## an O vacancy holding one H in amorphous Ga-Sn-Zn oxide (Ga:Sn:Zn = 1:2:4), charge +1, with H bonded to Ga at 1.63 Å, Sn at 2.07 Å, and 2.73 Å from the nearest O
DFT (r2SCAN) results
remark: a learned potential made the glass; this method's wavenumbers just missed their lab check
highest-frequency H vibrational mode (harmonic): 1587 cm-1
Bader charge on H: -0.43 e

## V_OH defect (one H inside an O vacancy) in a-In-Si-Zn-O with In:Si:Zn = 3:1:2, one H–Zn bond (1.58 Å) and one H–In bond (2.03 Å), first O neighbour of H at 2.48 Å, defect in the -1 charge state
DFT (r2SCAN) results
remark: a learned potential made the glass; this method's wavenumbers just missed their lab check
highest-frequency H vibrational mode (harmonic): 1829 cm-1
Bader charge on H: -0.48 e